Calculated properties

O solute atom at the [1$\bar{1}$0]-axis Σ3 symmetric tilt CSL boundary on the (111) plane of bcc W, lowest-energy interstitial site, one solute atom per 0.70 nm² / r²SCAN (remark: this method missed its lab check) / segregation energy relative to an interstitial site in bulk W (negative = favorable segregation): -3.36 eV